MoSi2(s) formation via MoI4(g) + 4/3 Si3H8(g) → MoSi2(s) + 2 SiI2(g) + 16/3 H2(g) was studied in optB88-vdW//rev-vdW-DF2 (remark: this method missed its lab check, putting depositions too far uphill), where its reaction energy (electronic) equals -0.61 eV, its thermodynamic driving force as ΔG of reaction at 200 °C, each gas at 1 bar equals -3.44 eV, its thermodynamic driving force as ΔG of reaction at 300 °C, each gas at 1 bar equals -3.97 eV and its thermodynamic driving force as ΔG of reaction at 400 °C, each gas at 1 bar equals -4.50 eV. the reaction Ir(hfac)(CO)2(g) + 10 O3(g) + 5/2 H2(g) → Ir(s) + 7 CO2(g) + 10 O2(g) + 6 HF(g) (hfac: hexafluoroacetylacetonate) was studied in r²SCAN+rVV10//rev-vdW-DF2 (remark: this method missed its lab check, putting depositions too far uphill), where its reaction energy (electronic) equals -42.14 eV, its thermodynamic driving force as ΔG of reaction at 200 °C, each gas at 1 bar equals -48.44 eV, its thermodynamic driving force as ΔG of reaction at 300 °C, each gas at 1 bar equals -49.82 eV and its thermodynamic driving force as ΔG of reaction at 400 °C, each gas at 1 bar equals -51.18 eV. Within rev-vdW-DF2, the reaction CoH(PF3)4(g) + 2 SiH3N(CH3)2(g) → CoSi2(s) + 4 PF3(g) + 2 CH3NCH2(g) + 9/2 H2(g) (remark: this method missed its lab check, putting depositions too far uphill) is found to have a reaction energy (electronic) of 3.27 eV, a thermodynamic driving force as ΔG of reaction at 200 °C, each gas at 1 bar of -2.37 eV, a thermodynamic driving force as ΔG of reaction at 300 °C, each gas at 1 bar of -3.38 eV and a thermodynamic driving force as ΔG of reaction at 400 °C, each gas at 1 bar of -4.40 eV. the reaction 5 Ti(CH3)2Cp2(g) + 3/2 Si3H8(g) → Ti5Si3(s) + 10 CpH(g) + 5 C2H4(g) + 3 H2(g) + 3/2 SiH4(g) was studied in rev-vdW-DF2 (remark: this method missed its lab check, putting depositions too far uphill), where its reaction energy (electronic) equals 7.45 eV, its thermodynamic driving force as ΔG of reaction at 200 °C, each gas at 1 bar equals -2.04 eV, its thermodynamic driving force as ΔG of reaction at 300 °C, each gas at 1 bar equals -3.87 eV and its thermodynamic driving force as ΔG of reaction at 400 °C, each gas at 1 bar equals -5.64 eV.